Computed values

With r2SCAN, we obtain for a (010) slab of Mg₂ZnSeS₂ in Cmc2₁ (Mg₂ZnSeS₂-terminated, with Mg₂ZnSeS₂ beneath) an occupied surface-state energy referenced to the valence band top of 0.19 eV and a directionally averaged tensile surface stress of 0.0 N/m. With r2SCAN, we obtain for a (010) slab of La₃AlO₆ in Cmc2₁ (terminated by 2 O, with O beneath) an occupied surface-state energy referenced to the valence band top of 0.47 eV, a depth of empty surface states below the conduction band minimum of 0.48 eV and a directionally averaged tensile surface stress of 1.9 N/m. Calculations on a (100) slab of cubic perovskite CsSrF₃ (terminated by half a plane of CsF, with SrF₂ beneath) with r2SCAN yield an occupied surface-state energy referenced to the valence band top of 0.74 eV and a directionally averaged tensile surface stress of 0.3 N/m. Calculations on a (101) slab of ZnBeO₂ in I4̄2d (terminated by half a plane of O, with Zn beneath) with r2SCAN yield an occupied surface-state energy referenced to the valence band top of 0.30 eV, a depth of empty surface states below the conduction band minimum of 0.16 eV and a directionally averaged tensile surface stress of 0.9 N/m. With r2SCAN, we obtain for the (0001) surface of In6MoO12 in R-3 (ending in 3 O over 3 O and 3 In) an occupied surface-state energy referenced to the valence band top of 0.13 eV, a depth of empty surface states below the conduction band minimum of 0.18 eV and a directionally averaged tensile surface stress of 2.8 N/m. Calculations on a (010) slab of Ba₃NbP₃O in Pnma (Ba-terminated, with P beneath) with r2SCAN+rVV10 yield an occupied surface-state energy referenced to the valence band top of 0.12 eV and a directionally averaged tensile surface stress of 0.6 N/m. With r2SCAN, we obtain for a (0001) slab of MgPdF₆ in R3̄ (terminated by half a plane of Mg, with 3 F beneath) an occupied surface-state energy referenced to the valence band top of 1.25 eV and a directionally averaged tensile surface stress of -0.9 N/m. Calculations on a (001) slab of Ba₅Ru₂O₉(O₂) in C2/c (terminated by half a plane of O, with Ba and O beneath) with r2SCAN yield an occupied surface-state energy referenced to the valence band top of 0.14 eV and a directionally averaged tensile surface stress of 1.6 N/m. Calculations on a (011) slab of LaY₂TaO₇ in Cmcm (O-terminated, with 2 O beneath) with r2SCAN yield an occupied surface-state energy referenced to the valence band top of 0.27 eV and a directionally averaged tensile surface stress of 2.2 N/m. With r2SCAN, we obtain for the (01-12) surface of In2(CN2)3 in R-3c (ending in N over C) an occupied surface-state energy referenced to the valence band top of 0.10 eV and a directionally averaged tensile surface stress of 0.4 N/m. With r2SCAN, we obtain for a (101̄0) slab of La₃NiInS₇ in P6₃ (terminated by half a plane of Ni, with S beneath) an occupied surface-state energy referenced to the valence band top of 0.14 eV, a depth of empty surface states below the conduction band minimum of 0.55 eV and a directionally averaged tensile surface stress of -0.3 N/m. Calculations on the (112) surface of Ba3Hf2O7 in I4/mmm (ending in Ba (out of BaO) over O (out of BaO) and 2 O) with r2SCAN yield an occupied surface-state energy referenced to the valence band top of 0.13 eV, a depth of empty surface states below the conduction band minimum of 0.78 eV and a directionally averaged tensile surface stress of 1.1 N/m.